{"compound": "WMo3N4", "space_group": "Fdd2, #43", "method": "MACE-MPA-0 (machine-learned potential)", "average volume per atom [Å3/atom]": 9.9}
{"compound": "B2 MnPd", "space_group": "Pm-3m, #221", "method": "DFT (PBEsol)", "remark": "not the ground state", "electronic density of states near the Fermi level (within about 0.2 eV) [states/eV per atom]": 0.587, "spin polarisation of the electronic states near the Fermi level [%]": -55.67, "largest on-site spin moment [μB]": 3.871, "experiment": "MnPd (P4/mmm): ordered moment = 4.4 μB (for Mn, neutron diffraction)"}